Calculated properties

We ran r2SCAN+rVV10 on an N atom (in a molecule with no bond to the surface; bonded to 2 H and C; accepting an H bond from O, donating an H bond to O) of intact adsorbed BuNH2 on hydroxylated α-Al₂O₃ (0001) facet with bridge-bonded OH at a surface concentration of 15.3/nm² (areal coverage of 0.73 per square nanometer) and found that its shortest N–H bond length is 1.01 Å, its longest N–H bond length is 1.02 Å, its length of the N–C bond is 1.47 Å, its H···A hydrogen-bond length (accepted from O) is 1.90 Å, its H···O distance of the donated hydrogen bond is 2.27 Å and its vertical offset Δz from the highest non-H atom of the pre-adsorption surface is 2.6 Å.